Computed values

Calculations on Na2ThF6 in P321 with r2SCAN meta-GGA yield a conduction-band effective mass of 22.00 mₑ.
With r2SCAN meta-GGA, we obtain for Sc2Co3Pd in P63/mmc an E_form of -0.41 eV per atom.